{"compound": "TiSi2(111) [Fddd]/SnO2(100) [P42/mnm], fit 2", "method": "r²SCAN+rVV10 with HSE06 band edges", "remark": "this method failed a lab check: a barrier's change between two metals on one substrate", "n-type Schottky barrier height [eV]": -0.268, "p-type Schottky barrier height [eV]": 3.12}
{"compound": "P4/mmm Ba2Nb5O9(001) on Fm-3m K2Te(111)", "method": "r²SCAN+rVV10 with HSE06 band edges", "remark": "this method failed a lab check: a barrier's change between two metals on one substrate", "n-type Schottky barrier height [eV]": 0.869, "p-type Schottky barrier height [eV]": 1.91}
{"compound": "SrSn(001) [Cmcm]/KCl(100) [Fm-3m]", "method": "r²SCAN+rVV10 with HSE06 band edges", "remark": "this method failed a lab check: a barrier's change between two metals on one substrate", "n-type Schottky barrier height [eV]": 1.63, "p-type Schottky barrier height [eV]": 4.97}
{"compound": "SnS2 monolayer supported on TiS2", "method": "r²SCAN+rVV10 with HSE06 band edges", "remark": "this method failed a lab check: a barrier's change between two contacts, against spectra", "n-type Schottky barrier height [eV]": 0.846, "p-type Schottky barrier height [eV]": 1.62}
{"compound": "interface between Lu0.6P0.4O1.16N0.5 and 4H-SiC", "method": "r²SCAN with hybrid band edges", "remark": "a learned potential made the glass; this method failed a lab check: barrier for electrons", "conduction band offset ΔEc (positive if lower in 4H-SiC) [eV]": 1.54}
{"compound": "NiAl(111) [Pm-3m]/InF3(0001) [R-3c]", "method": "r²SCAN+rVV10 with HSE06 band edges", "remark": "this method failed a lab check: a barrier's change between two metals on one substrate", "n-type Schottky barrier height [eV]": 0.169, "p-type Schottky barrier height [eV]": 6.27}
{"compound": "Cu(110) [Fm-3m]/GaSb(110) [F-43m]", "lab value": "Cu on GaSb: Schottky barrier for electrons 0.47 eV (300 K, n-type; average where reported values spread)", "method": "r²SCAN+rVV10 with HSE06 band edges", "remark": "this method failed a lab check: a barrier's change between two metals on one substrate", "n-type Schottky barrier height [eV]": 0.375, "p-type Schottky barrier height [eV]": 0.240}
{"compound": "TaC(100) [Fm-3m]/GeTe(11-20) [R3m]", "method": "r²SCAN+rVV10 with HSE06 band edges", "remark": "this method failed a lab check: a barrier's change between two metals on one substrate", "n-type Schottky barrier height [eV]": 0.525}
{"compound": "monolayer ZrNCl on RuO2(110)", "method": "r²SCAN+rVV10 with HSE06 band edges", "remark": "this method failed a lab check: a barrier's change between two contacts, against spectra", "n-type Schottky barrier height [eV]": 0.873, "p-type Schottky barrier height [eV]": 2.01}
{"compound": "Cr3C2(100) [Pnma]/SrSnO3(010) [Pnma]", "method": "r²SCAN+rVV10 with HSE06 band edges", "remark": "this method failed a lab check: a barrier's change between two metals on one substrate", "n-type Schottky barrier height [eV]": 0.0175, "p-type Schottky barrier height [eV]": 3.56}
{"compound": "Fm-3m InTe(100) on P63mc AlN(10-10)", "method": "r²SCAN+rVV10 with HSE06 band edges", "remark": "this method failed a lab check: a barrier's change between two metals on one substrate", "n-type Schottky barrier height [eV]": 2.93, "p-type Schottky barrier height [eV]": 2.71}
{"compound": "Sr5Si3/Si(110) Schottky contact", "method": "r²SCAN with HSE06 band edges", "n-type Schottky barrier height [eV]": 0.453, "p-type Schottky barrier height [eV]": 0.666}
{"compound": "La/Si(001) Schottky contact", "lab value": "La on Si: Schottky barrier for electrons 0.4 eV (n-type), Schottky barrier for holes 0.7 eV (p-type)", "method": "r²SCAN with HSE06 band edges", "n-type Schottky barrier height [eV]": 0.159, "p-type Schottky barrier height [eV]": 0.960}
{"compound": "NdPt2(110) [Fd-3m]/SrSnO3(001) [Pnma], fit 2", "method": "r²SCAN+rVV10 with HSE06 band edges", "remark": "this method failed a lab check: a barrier's change between two metals on one substrate; 4f levels left out", "n-type Schottky barrier height [eV]": 0.125, "p-type Schottky barrier height [eV]": 3.45}
{"compound": "Ir(110) [Fm-3m]/ZnS(110) [F-43m]", "method": "r²SCAN+rVV10 with HSE06 band edges", "remark": "this method failed a lab check: a barrier's change between two metals on one substrate", "n-type Schottky barrier height [eV]": 1.30, "p-type Schottky barrier height [eV]": 2.10}
{"compound": "Cr(100) [Im-3m]/Ag3PS4(100) [Pmn21]", "method": "r²SCAN+rVV10 with HSE06 band edges", "remark": "this method failed a lab check: a barrier's change between two metals on one substrate", "n-type Schottky barrier height [eV]": 1.30, "p-type Schottky barrier height [eV]": 0.997}